Simulation summary

- gas-phase ligand exchange between CrO2Cl2 and Zn(C2H5)2 to form CrO2(C2H5)Cl and Zn(C2H5)Cl: ωB97X-D3(BJ) (remark: a species has a lower, rearranged form) r(Cr–C) for the bond formed in the first product 1.97 Å, BO_Mayer(Cr–C) of the new bond in product 1 1.01, Hirshfeld charge of Cr in the first product 0.69 e
- gaseous Cr(C6H6)2: PBE0-D3(BJ) Cr-L bond length (L bound through C) 2.125 Å, partial charge on the central Cr from IAO population analysis 0.62 e, Q_Bader of the central Cr 0.99 e